Calculated properties

Task: estimate the r²SCAN result for Hf4GaSnN2 (P-6m2).
Answer: electrons per atom (filled shells, Sn 5s) 1.3, band centre from the Fermi level (filled shells, Sn 5s) -8.27 eV, electrons per atom (filled shells, Sn 5p) 2.7, band centre from the Fermi level (filled shells, Sn 5p) -4.00 eV, electrons per atom (filled shells, N 2p) 4.0 and band centre from the Fermi level (filled shells, N 2p) -6.03 eV

Q: What does r2SCAN+rVV10 give for C16H28N2O4 (P-1)?
A: The electrons per atom (filled shells, N 2p) is 3.2 and the band centre from the valence band top (filled shells, N 2p) is -4.56 eV.